{"compound": "γ-Si₃N₄", "system": "+1.6% biaxial strain in the (110) plane", "observed": "Si3N4 (amorphous): electron mass 0.5 m_e (film, approximate value)", "method": "GFN1-xTB (tight binding)", "effective mass of electrons [mₑ]": 1.00}